PBE predicts that AsTe [No. 225] (uniaxially strained by +2.4% along [111], zero transverse strain) (remark: doubtful) has a DOS within ~0.2 eV of EF of 0.592 states/eV per atom and a mean carrier speed at the Fermi energy of 14.02 10⁵ m/s.
revTPSS gives ZrHfN2 [No. 123] a DOS within ~0.2 eV of EF of 0.311 states/eV per atom and a mean carrier speed at the Fermi energy of 10.05 10⁵ m/s.